{"formula": "Mg₆Zn₅In", "sg": "Imm2, #44", "xc": "r2SCAN", "cell volume per atom [Å^3/atom]": 19.3}
{"formula": "FeCo2", "sg": "P-3m1", "case": "(11-20) surface, 6.2 Å film", "xc": "LDA", "remark": "doubtful: it includes the strain energy of another functional's geometry", "surface energy [J/m2]": 3.12}